Computed values

Crystal & Functional & Remark & Result \\
\hline
Sb diffusion along the (11$\bar{2}$1)[1$\bar{1}$00] symmetric tilt grain boundary in hcp Ru & DFT-r2SCAN & this method missed its lab check & activation energy for diffusion along [1$\bar{1}$00] (including any defect formation energy) 3.13 eV; activation energy for diffusion along [11$\bar{2}$$\bar{6}$] (including any defect formation energy) 3.13 eV; activation energy in the easiest direction minus the bulk value -1.61 eV; Q$_{gb}$ − Q$_v$ + E$_{seg}$ (minimum over directions, E$_{seg}$ < 0 for segregation) -2.18 eV \\
N diffusion along the Σ9 (114)[1$\bar{1}$0] symmetric tilt grain boundary in bcc W & RPBE & the same calculation in r2SCAN missed its lab check & activation energy for diffusion along [1$\bar{1}$0] (including any defect formation energy) 0.89 eV; activation energy for diffusion along [22$\bar{1}$] (including any defect formation energy) 2.74 eV; activation energy in the easiest direction minus the bulk value 0.21 eV; Q$_{gb}$ − Q$_v$ + E$_{seg}$ (minimum over directions, E$_{seg}$ < 0 for segregation) -2.22 eV \\
Ti diffusion in fcc Cu (bulk) & DFT-PBEsol & the same calculation in r2SCAN missed its lab check & sum of migration energy and any defect formation energy 1.97 eV \\
hydrogen grain boundary diffusion in fcc rhodium at the Σ9 (114)[1$\bar{1}$0] symmetric tilt GB & DFT-PBEsol & the same calculation in r2SCAN missed its lab check & activation energy for diffusion along [1$\bar{1}$0] (including any defect formation energy) 0.21 eV; activation energy for diffusion along [22$\bar{1}$] (including any defect formation energy) 0.71 eV; activation energy in the easiest direction minus the bulk value -0.28 eV; Q$_{gb}$ − Q$_v$ + E$_{seg}$ (minimum over directions, E$_{seg}$ < 0 for segregation) -0.47 eV \\